Task: estimate the GGA-PBEsol result for a Ni substitutional on Pt (next to 1 Mn and 11 Pt) in MnPt$_{8}$ in I4/mmm, tetragonal (substitution level 1/24) (remark: doubtful).
Answer: net spin moment of the cell 13.49 μB